Computed values

r2SCAN+D3(BJ)-ATM run on ZnSeF [C2] finished: atomic volume = 20.2 Å3/atom
PBEsol run on tetragonal Hf1 Mo3 [P4/mmm] finished: lowest optical phonon frequency at Γ (imaginary shown as negative) = 149.9 cm⁻¹, phonon-limited basal-plane resistivity at 300 K = 6.112 micro-ohm cm, ρ_c (phonon-limited, 300 K) = 6.203 micro-ohm cm, λ_e-ph = 0.342, electron mean free path λ (300 K) = 11.89 nm
PBEsol run on CuAuZnGeSe4 [I-4] (remark: without LO-TO splitting) finished: highest phonon wavenumber at q = 0 (without LO–TO splitting) = 240 cm⁻¹
r2SCAN run on tetragonal Ga1 V2 [I4/mmm], lattice parameters set to V2Al values finished: DOS near E_F (about ±0.2 eV) = 0.794 states/eV per atom, mean Fermi velocity ⟨v_F⟩ = 3.067 10⁵ m/s, directionally averaged bare plasma frequency = 4.069 eV, intraband plasma frequency ω_p (E ∥ ab) = 4.773 eV, directionally averaged resistivity–mean free path product = 10.54 10⁻¹⁶ Ω m², in-plane ρλ product = 7.622 10⁻¹⁶ Ω m²
r2SCAN run on SrPtWO6 [P312] (remark: doubtful) finished: effective mass of electrons = 2.53 m_0
LDA run on orthorhombic Ir2 Y2 Zn1 [Immm] finished: DOS near E_F (about ±0.2 eV) = 0.498 states/eV per atom
GFN1-xTB (tight binding) run on tetragonal Hg1 W8 [I4/mmm] finished: atomic volume = 17.1 Å3/atom
HISS run on LuCu2O4 [I41/a] finished: atomic volume = 10.5 Å3/atom
PBEsol run on tetragonal In1 Lu1 O1 Y2 [P4/mmm] finished: lowest optical phonon frequency at Γ (imaginary shown as negative) = 98.37 cm⁻¹, phonon-limited basal-plane resistivity at 300 K = 28.89 micro-ohm cm, ρ_c (phonon-limited, 300 K) = 30.77 micro-ohm cm, electron mean free path λ (300 K) = 5.585 nm
SCAN run on tetragonal Ag2 Be1 S4 Sn1 [I-42m] finished: calculated energy band gap = 0.77 eV
HSE06 run on trigonal Ba1 Ga1 Sb1 [P3m1] finished: calculated lowest direct band-gap energy E_dir = 0.869 eV
WC run on tetragonal Au1 Pd2 Zr1 [I4/mmm], under an applied pressure of 20 GPa finished: calculated energy band gap = 0.00 eV
AM05 run on monoclinic Ag2 S3 Si1 [Cc] (remark: doubtful) finished: harmonic average of the effective mass of holes over crystal directions = 1.540 m_0
r2SCANh run on tetragonal C1 O2 [P4_2/mnm] finished: calculated lowest direct band-gap energy E_dir = 8.496 eV
PET-MAD-S 1.6 (machine-learned potential) run on BaCaAg2As2 [P-3m1], -2% biaxial strain in the (11-20) plane finished: elastic strain energy = 6.635 meV/atom, average in-plane stress (tensile positive) = -2.183 GPa
DD-r2SCANH run on trigonal Ca3 S2 Te1 [P-3m1], -1.5% isotropic strain within the (0001) plane finished: calculated energy band gap = 2.35 eV